Compound	Symmetry	System	Theory	Remark	Result
NaLiSiH6	F-43m	+1% uniaxial strain along [111], other dimensions held	PBEsol+D3(BJ)	-	E(ε) − E(0) -0.155 meV atom⁻¹; uniaxial stress (tension positive) 0.665 GPa
ZnCr2O4	Fd-3m	+2.4% biaxial strain in the (001) plane, other dimensions held	r²SCANh	not the ground state; doubtful: it includes the strain energy of another functional's geometry	E(ε) − E(0) 12.66 meV atom⁻¹
Pb2Ni3S2	R-3m	+2% biaxial (0001) strain at constant perpendicular cell length	PET-OMat-S (machine-learned potential)	-	E(ε) − E(0) 5.645 meV atom⁻¹; average of the two in-plane principal stresses (tension taken as positive) 2.371 GPa
Ga6AlN3As4	R3m	-1% biaxial strain in the (0001) plane	PBEsol	-	E(ε) − E(0) 2.012 meV atom⁻¹; average of the two in-plane principal stresses (tension taken as positive) -1.827 GPa
Ni8CoFe3	P2/m	under uniaxial strain of +1.5% in the [001] direction	EAM (force field)	-	E(ε) − E(0) 1.037 meV atom⁻¹; uniaxial stress (tension positive) 1.993 GPa
Pt2Sn2S7Se	Cm	-3% [010] uniaxial strain, lateral dimensions fixed	PET-OMAD-S (machine-learned potential)	-	E(ε) − E(0) 5.341 meV atom⁻¹; uniaxial stress (tension positive) -2.651 GPa
Ti3HfSi2Ge2	Pm	under uniaxial strain of -2% in the [100] direction	PET-OMAD-S (machine-learned potential)	-	E(ε) − E(0) 4.811 meV atom⁻¹; uniaxial stress (tension positive) -5.011 GPa
SnPbSeTe	P4/mmm	under biaxial strain of -3% in the (001) plane	revTPSS	-	E(ε) − E(0) 25.35 meV atom⁻¹; average of the two in-plane principal stresses (tension taken as positive) -4.812 GPa
ZrSiO4	F-43m	-1.5% biaxial (110) strain at constant perpendicular cell length	rigid-ion Morse (force field)	-	E(ε) − E(0) 8.014 meV atom⁻¹; average of the two in-plane principal stresses (tension taken as positive) -3.611 GPa
YMg4Ca	P-6m2	under biaxial strain of -1.6% in the (0001) plane	PBE	doubtful: it includes the strain energy of another functional's geometry	E(ε) − E(0) 7.351 meV atom⁻¹
MoWS4	-	ultrathin sheet, +2% in-plane biaxial strain	PET-OMat-S (machine-learned potential)	-	E(ε) − E(0) 11.03 meV atom⁻¹; mean normal membrane stress (tension positive) 2.942 N/m
Pb2SSe	P4/mmm	under biaxial strain of -1.2% in the (110) plane	PET-OMat-S (machine-learned potential)	-	E(ε) − E(0) 3.551 meV atom⁻¹; average of the two in-plane principal stresses (tension taken as positive) -1.686 GPa